As measured, Al2BaSe4 (P4/nnc) has a density of 4.18 g/cm³ (directly measured density). With DFT-r2SCAN, we obtain for orthorhombic Al2BaSe4 in Cccm a density of 4.11 g/cm³, an energy above competing phases of -64 meV/atom and a cohesive energy of 4.29 eV/atom.
Experimentally, ThSiTe (tetragonal) has a density of 8.07 g/cm³ (powder, calculated from X-ray cell). With r²SCAN+rVV10, we obtain for trigonal ThSiTe in P-3m1 a density of 7.47 g/cm³, an energy above competing phases of 69 meV/atom, a cohesive energy of 5.57 eV/atom and a states at Fermi level of 0.30 per eV per atom.
Calculations on orthorhombic Tm3B2N4 in Immm with DFT-r2SCAN yield a density of 9.56 g/cm³, an energy above competing phases of 81 meV/atom and a states at Fermi level of 0.08 per eV per atom.
Calculations on tetragonal ZnAcSi in I41md with DFT-r2SCAN yield a density of 7.25 g/cm³, a cohesive energy of 3.85 eV/atom and a states at Fermi level of 0.512 per eV per atom.